decomposition step of surface-bound cyclic C(CH)CHCHCHCH to cyclic C(C)CHCHCHCH plus adsorbed H on Ir(111) / rev-vdW-DF2 (remark: this method missed its lab check) / activation barrier relative to the adsorbed reactant: 0.63 eV
α-cristobalite SiO2(101) with 4.9 Q³ silanols/nm², Hf atom (in C2H7HfO3; bonded to 3 O, and to 2 O of the surface) of the adsorbed product of the step O-Hf(OMe)3* + H2O → O-Hf(OH)(OMe)2* + MeOH (earlier: Hf(OMe)4 monomer binds at O-H and loses OMe as MeOH), areal coverage of 0.61 per square nanometer / r2SCAN on r2SCAN+rVV10 geometries (remark: the product may have lower forms) / Bader atomic charge q(Hf) in the electronic ground state: 2.60 e / final-state Bader charge of Hf, including the core-hole charge: 2.76 e / adsorbate Bader electron gain in the core-hole state (overstates charge transfer): 0.29
amorphous ternary oxide containing indium and zinc in a mole ratio of 1 to 1, In atom (bonded to 5 O at 2.05 to 2.25 Å), pristine structure from quench run 2 / r2SCAN with semicore states (remark: such values missed their lab check, which had only other elements; a learned potential made the glass) / C_Q(¹¹⁵In): 80 MHz
O-deficient site (V_O) with added H close to the a-HfO2/a-InGa3Zn2O8 interface, distance from interface 1 into the amorphous InGa3Zn2O8: 1.4 Å / r2SCAN (remark: one site in one model; includes a wider rearrangement of the stack; a lower structure may be missing; the passivant doesn't stay bonded at the defect; not checked against measurements) / detachment energy of hydrogen as a free atom, with the charge state staying at +2: 1.39 eV
initially bare Mo(100), after adsorbing 2.5 N per nm², reaction NH3(g) → N(surface) + 3/2 H2(g), 0.79 nm² cell / r2SCAN+rVV10 (remark: this method missed its lab check; r2SCAN+rVV10's magnetism here may be an artefact) / avg. reaction energy, zero to current coverage: -1.65 eV
gaseous AlH2Cl⁺, doublet, cation of: chlorodihydridoaluminium / ωB97X-D3(BJ) / most positive spin population of an individual hydrogen atom from Hirshfeld analysis: 0.69 / Hirshfeld spin density on Cl: 0.09
(0001) surface of LaF3, ligand transfer F* + SiCl4 → Cl* + SiFCl3, which hands Cl to a top La atom (originally bonded to 9 F; already with 2 Cl in place of as many F), in-plane supercell area: 1.33 nm2 / HSE06-D3(BJ)//r2SCAN+rVV10 (remark: not checked against measurements; other bonds change too) / energy of reaction between the separated reactants and the separated products: -0.64 eV / ΔE_rxn (separated reactants → adsorbed products, before desorption): -1.39 eV / E_des(product): 0.75 eV
clean (100)-oriented TiN surface, reaction EtSH → SEt* + H* (by S-H scission, with the H going to the surface's N; EtSH = ethanethiol), 1.16 nm² supercell, gas pressure 10 Pa / transition-state theory on rev-vdW-DF2//r2SCAN+rVV10 (remark: this method missed its lab check on sticking probabilities; the product can fall back, so it assumes a further step that takes 1 s; with estimated vibrations) / log₁₀ of the net reaction rate per surface site (s⁻¹) at 150 °C, side reactions ignored: -4.9 / log₁₀ of the net reaction rate per surface site (s⁻¹) at 250 °C, side reactions ignored: -6.4 / log₁₀ of the net reaction rate per surface site (s⁻¹) at 350 °C, side reactions ignored: -7.4 / log₁₀ of the net reaction rate per surface site (s⁻¹) at 450 °C, side reactions ignored: -8.1
reaction Rh(Me-amd)* + H* → Rh* + HMe-amd* on Rh(111), HMe-amd: N,N'-dimethylacetamidine, Me-amd: N,N'-dimethylacetamidinate / harmonic transition-state theory on RPBE//rev-vdW-DF2 (remark: the saddle is only one stage's, and another may be higher; DFT didn't follow the whole path) / log10 of the forward rate constant in s⁻¹ at 200 °C, per site at unit coverages: 8.3 / log10 of the forward rate constant in s⁻¹ at 300 °C, per site at unit coverages: 9.0 / log10 of the forward rate constant in s⁻¹ at 400 °C, per site at unit coverages: 9.5 / log10(k_rev/s⁻¹) at 300 °C, per site at unit coverages: 13.1
amorphous InGaZnO4 of low density (5.24 g/cm³), O atom (bonded to 4 In; 3.50 Å from the defect) at interstitial H (charge +1; as a hydroxyl; nearest metals Ga at 2.4 Å, In at 2.6 Å, Zn at 3.2 Å, Zn at 3.4 Å and Ga at 3.8 Å) / r2SCAN (remark: such values missed their lab check; a learned potential made the glass; the structure isn't a minimum in HSE06) / ¹⁷O quadrupolar coupling constant C_Q: 1.37 MHz / quadrupole asymmetry parameter η: 0.51
single Si adatom on Si(111), with one H on each top Si atom / HSE06+D3(BJ)//r2SCAN+rVV10 (remark: not checked against measurements; it has partly or wholly broken a bond of the surface) / adatom adsorption energy, E_ads = E(slab+atom) − E(slab) − E(atom): -2.573 eV
CH3O adlayer on the Al/Ir-terminated IrAl(110) surface, periodic surface cell of 1.02 square nanometres / rev-vdW-DF2 (remark: the surface itself rearranges) / work function Φ at 9.8 nm⁻²: 3.23 eV / layer-averaged Bader charge of the adsorbates at a surface density of 9.8 nm⁻²: -0.80 e / work function Φ at 11.7 nm⁻²: 3.47 eV / layer-averaged Bader charge of the adsorbates at a surface density of 11.7 nm⁻²: -0.81 e
CH3O* adlayer on HfSi(210) (Si termination, b < c < a), periodic surface cell of 1.07 square nanometres / rev-vdW-DF2 (remark: the surface itself rearranges; at best metastable in rev-vdW-DF2) / work function Φ at 10.3 nm⁻²: 2.75 eV / layer-averaged Bader charge of the adsorbates at a surface density of 10.3 nm⁻²: -0.69 e
h-BN, P(B) center / DD-RSH-CAM / no-phonon line energy for electron trapping by the defect in charge state +1: 4.38 eV / Franck–Condon relaxation energy on electron trapping by the +1 charge state: 1.14 eV / mean phonon energy of the q → q − 1 electron-capture transition with q = +1: 103 meV / lower bound on the electron–phonon coupling strength (Huang–Rhys S) for electron capture at defect charge +1: 11.1 / classical NMP barrier (e⁻ capture, initial charge state +1): 2.31 eV / PL peak position for radiative electron capture by the +1 charge state: 3.24 eV
CuAl2 [I4/mcm, no. 140], Ge(Al) center / r2SCAN (remark: not checked against measurements) / formation energy above that of the most favorable Ge site, at the Cu-rich extreme where the formation energy of a native defect falls to zero: 0.00 eV / formation energy above that of the most favorable Ge site, at the Al-rich extreme where the formation energy of a native defect falls to zero: 0.09 eV / E_f − E_f,min for Ge sites at mid-range chemical potentials: 0.00 eV
amorphous In-Ga-Zn oxide (In:Ga:Zn = 1:2:1), O atom (bonded to 3 Ga and 1 Zn; to 2 Ga and 1 Zn without the defect; 3.27 Å from the defect) at an O vacancy holding one H (charge -1; as H on metal; the missing O was bonded to 3 Ga; nearest metals In at 1.6 Å, Zn at 1.7 Å, In at 2.6 Å, Ga at 2.7 Å and Zn at 3.9 Å) / LAK on r2SCAN geometries (remark: such values missed their lab check; a learned potential made the glass; metals trap two of the electrons, and in HSE06 such forms are almost never as stable as charge +1) / ¹⁷O quadrupolar coupling constant C_Q: 2.53 MHz
wurtzite AlN (0001) film sandwiched between short-circuited SrO-terminated SrMoO3(001) electrodes, 8 cation planes thick, cubic perovskite SrMoO3 strained to fit the film, single domain / r2SCAN+rVV10 (remark: not checked against measurements; an electrode reconstructed; an interface reacted; sensitive to spin) / mid-film electric displacement: 114.8 μC/cm²
unsupported 8-cation-layer ZrO2 (100) slab cleaved from the antipolar Pbca phase, 10.1 x 5.3 x 5.1 Å reference cell for hkl, uncovered surfaces / r2SCAN+rVV10 (remark: this method missed its lab check) / (d_1,2 − d_bulk)/d_bulk for cation planes numbered from the surface (mean over both sides of the slab): -2.1 % / (d_2,3 − d_bulk)/d_bulk for cation planes numbered from the surface (mean over both sides of the slab): 0.2 % / (d_3,4 − d_bulk)/d_bulk for cation planes numbered from the surface (mean over both sides of the slab): 0.0 % / (d_4,5 − d_bulk)/d_bulk for cation planes numbered from the surface (mean over both sides of the slab): 0.0 %
thermal atomic layer deposition of WSi2 from WCl6 followed by Si2H6 on the Si-terminated (112) surface of tetragonal WSi2, doses: 10 Pa for 2 s then 100 Pa for 10 s, with 5 s purges / a mean-field microkinetic model on optB88-vdW//rev-vdW-DF2 (worse than guessing on published processes) (remark: this model missed its lab check; some by-products' volatility is assumed; saturation is unsure, as dense layers rebuild the surface; self-limited growth; the amount may depend on the film's assumed reach) / net Si GPC at 300 °C: 1.1 atoms/nm² / net W GPC at 300 °C: 0.56 atoms/nm² / net Si GPC at 400 °C: 5.2 atoms/nm² / net W GPC at 400 °C: 2.6 atoms/nm²
gaseous CuFCl, name: chlorofluorocopper / PBE0-D3(BJ)//ωB97X-D3(BJ) / ionization energy without geometry relaxation: 11.65 eV
a-HfO2 with a surface OH coverage of 6.7 per nm², HfCl4 adsorbed on a full inhibitor layer of butanethiol (bound by BuSH + OH* → C4H9S* + H2O; 3.3 per nm²), less one molecule per cell,, 1.19 nm² periodic slab model / transition-state theory on rev-vdW-DF2//r2SCAN+rVV10 (remark: not checked against measurements; one patch of a glass that a learned potential made; with estimated vibrations) / Arrhenius E_a for molecular desorption at 250 °C: 1.50 eV / decadic logarithm of the molecular desorption rate constant in s⁻¹ at 150 °C: -0.8 / decadic logarithm of the molecular desorption rate constant in s⁻¹ at 250 °C: 2.7 / decadic logarithm of the molecular desorption rate constant in s⁻¹ at 350 °C: 5.0
Cu [Fm-3m, no. 225], substitutional Os (Cu site) at the 1/2⟨110⟩ dislocation of edge character, b = 1/2⟨110⟩, ξ ∥ ⟨112⟩, (111) glide plane, defect repeated periodically every 8.7 Å along the line / PBEsol / Os nearest-neighbour distance at the dislocation core: 2.49 angstrom / Löwdin charge on Os at the dislocation core: -0.55 e / lowest-energy site to core center distance: 4.3 angstrom / excess Voronoi volume of the lowest-energy site, evaluated in the undecorated dislocation core: 5.9 %
CaHgPb [P6_3/mmc, no. 194], r2SCAN-relaxed structure / r2SCAN / Fermi velocity averaged over the Fermi surface: 7.90 ×10⁵ m/s
the aqueous conversion of [Cu(HO2)(OH)(H2O)3] (square pyramidal, doublet, ligand bound by 1 O, protonated at O) to [Cu(O2)(H2O)] (linear, doublet, ligand bound by 1 O), balanced by liquid water; ligand, in any protonation state: peroxide / r2SCAN-D4/SMD//B3LYP-D4 with no outer waters (remark: not checked against measurements) / standard Gibbs energy difference (products − reactants) at 25 °C: 31.5 kJ/mol
aqueous cleavage of the Ge-S bond of Ge(OH)3-SGeH3 (a cluster model of sulfur-passivated germanium) by acid hydrolysis with H3O⁺, microsolvated by 3 extra waters, 1 mol/L etchant, associative route, not the most favorable path found / LC-ωPBE-D3(BJ)/SMD//B3LYP-D4 (remark: this method missed its lab check; probably too high, as the hydronium must stay beside the bond) / free energy of activation ΔG_act (25 °C, max. rise from reactants or any prior minimum): 104.5 kJ/mol
Hf0.5Zr0.5O2 in the tetragonal P42/nmc structure with Gd replacing 12.5% of the cations, charge-balanced by vacancies on 3.12% of the O sites, fully relaxed, single Hf14Zr14Gd4O62 SQS / r2SCAN+rVV10 (remark: this method missed its lab check; the tetragonal cell is distorted, and is tetragonal only on average; nearer to cubic than to tetragonal) / mean static relative permittivity at constant strain: 30.0 / lowest eigenvalue of the clamped static dielectric tensor: 25.3 / intermediate principal static dielectric constant (strain-clamped): 30.7 / maximum principal value of the clamped static dielectric tensor (constant strain): 34.1
single Co impurity atom in fluorosilicate glass (FSG) (SiOF) with 7% F, q = 0, ensemble mean over amorphous models, lowest-energy site in each / r2SCAN (remark: not checked against measurements; the glass is a bond-switching model) / solution energy with bulk cobalt as the reference state: 3.66 eV / solution energy (atomic Co reference): -0.97 eV
gas-phase dissociative ionization e⁻ + GeMe3(CH2Ph) → GeMe3 + CH2Ph⁺ + 2 e⁻ / B2GP-PLYP-D3(BJ)//ωB97X-D3(BJ) (remark: not checked against measurements) / 0 K thermochemical threshold energy: 10.15 eV
gas-phase electron-impact dissociative ionization e + Ru(CO)3(N2) → Ru(CO)2(N2)⁺ + CO + 2e / ωB97M-V//ωB97X-D3(BJ) (remark: not checked against measurements; unsure, as CCSD(T) disagrees) / 0 K thermochemical threshold energy: 8.57 eV
α-Ga2O3, Cu(Ga) center / r2SCAN with HSE06 band edges (remark: a charge may not be stable; this method missed its lab check) / minimum stable charge q_min: -2 e
H2S adsorbed on 4H-SiC(000-1), with one H on each top C atom, coverage 1.02 per nm², intact / rev-vdW-DF2//r2SCAN+rVV10 (remark: not checked against measurements) / E_ads (negative for stable adsorption): -0.15 eV
the reaction SiCl4* → SiCl3* + Cl* on Si-terminated tetragonal MoSi2(112) precovered with 7.3 N per nm², 1.24 nm² cell / optB88-vdW//rev-vdW-DF2 (remark: the same calculation in rev-vdW-DF2 missed its lab check on clean surfaces' barriers; the surface itself rearranges; the layer rearranges into a lower form than its reference; the layer has a lower arrangement that the search missed; may include a further rebuilding of the surface) / reverse barrier referenced to the products adsorbed separately: 1.67 eV